DFT results

formula & functional & remark & ΔE for moving the solute from its most stable bulk Rh site to the segregation site (negative = downhill) [eV] \\
\hline
grain boundary diffusion of Cu along the Σ5 (210)[001] symmetric tilt grain boundary in fcc Rh & r²SCAN & this method missed its lab check & -0.20 \\